DFT results

r2SCAN meta-GGA gives VW2Mo in Fm-3m a shear modulus G of 120.5 GPa and an E-modulus of 316 GPa.